Computed values

rev-vdW-DF2 on r²SCAN+rVV10 geometries gives the reaction La-O + H2 → La-H + H-O of one molecule with one La-O bond in amorphous La2Si2O7 (at one 2.36 Å bond picked for a low transition state and for a low product, with the attacked La bonded to 7 O, and the leaving O to 3 La at angles of 109° and 110° to the bond) (remark: barely checked against measurements; a learned potential made the glass; probably about 0.2 eV too low, to judge by coupled cluster on molecules; the search is unsure in glasses with a metal; includes the molecule's move from another atom, where it may react more easily; the attacked bond doesn't fully break) an activation barrier (from the molecule's lowest state beside the bond) of 0.34 eV. r²SCAN+rVV10 gives the etch step (*O)2SiF2 + HCl(g) → (*O)SiClF2 + *OH (HCl breaking the Si-O back bond; once the site has reacted with 2 HF) on adsorbate-free α-quartz SiO2(0001) terminated by siloxane bridges (simulation box with 1.44 nm² in-plane area) (remark: one edge is a state of the slab's back) a highest occupied level of the slab (before the step, relative to vacuum) of -8.85 eV and a lowest unoccupied level of the slab (before the step, relative to vacuum) of -2.51 eV.